DFT results

Calculations on a Be–Sc defect pair (BeSi–ScSi) in 4H-carborundum (P6<sub>3</sub>mc) (4H polytype, charge -2, spin 1/2, on the hexagonal site of Si and the quasi-cubic site of Si, about Cs symmetry, nucleus: C with 2 Si at 1.83 Å, 1 Be at 1.88 Å and 1 Sc at 2.11 Å, with the most spin) with DFT-HSE06 yield an isotropic ¹³C hyperfine coupling a of 72.5 MHz, an axial ¹³C hyperfine coupling b (A∥ = a + 2b) of 56.7 MHz, a net spin on the atom (in its Voronoi cell) of 0.607 electrons, a net s spin on the atom (in its PAW sphere) of 0.021 electrons and a net p spin on the atom (in its PAW sphere) of 0.322 electrons.

Calculations on a substitutional Cd dopant (CdC) in C (carbon) (Fd-3m) (charge +1, spin 3/2, about Td symmetry, nucleus: C with 4 C at 1.54 to 1.56 Å, 2.55 Å from the atom with the most spin, mean of 12 alike) with PBEsol on HSE06 geometries yield an isotropic ¹³C hyperfine coupling a of 2.30 MHz, an axial ¹³C hyperfine coupling b (A∥ = a + 2b) of -0.35 MHz and a net spin on the atom (in its Voronoi cell) of 0.013 electrons.